Computed values

We ran DFT-PBEsol on Be2Mg2SeTe3 [R3m] and found that its incompressibility is 48 GPa.
When tetragonal MgRuAs [P4/nmm, No. 129] is calculated with DFT-HSE06, the ΔH_f is -0.55 eV/atom.
We ran DFT-PBEsol on monoclinic K2Pb2Se3 [C2/m, No. 12] (remark: doubtful) and found that its reciprocal of the direction-averaged inverse hole effective mass is 0.466 mₑ.
We ran DFT-r2SCAN on cubic KNaLiAlH6 [F-43m, No. 216] and found that its density ρ is 1.575 g/cm3, its mean NN distance is 1.968 angstrom, its lattice parameter along the a axis is 7.550 angstrom, its average nearest-neighbor distance around K (CN = 12) is 2.672 angstrom and its average nearest-neighbor distance around Na (CN = 12) is 2.672 angstrom.
We ran OFR2 on SrYGa4 [I-4m2] and found that its DOS near E_F (about ±0.2 eV) is 0.553 states/eV per atom.
We ran RS-DDH on tetragonal LiIn2SbTe2 [I-4m2, No. 119] (-1.5% biaxial strain in the (110) plane) and found that its calculated energy band gap is 1.04 eV.
We ran DFT-HSE06 on orthorhombic ZrNbN2 [Pmma, No. 51] and found that its softest optical mode frequency at q = 0 (negative if unstable) is 145.0 cm⁻¹.
When monoclinic ordered Rb0.5K0.5SbS2 [C2, No. 5] (-0.8% biaxial strain in the (001) plane) is calculated with DFT-HSE06, the calculated min. direct gap is 2.484 eV, the strain energy per atom is 0.360 meV atom⁻¹ and the average in-plane normal stress (+ tensile, − compressive) is -0.224 GPa.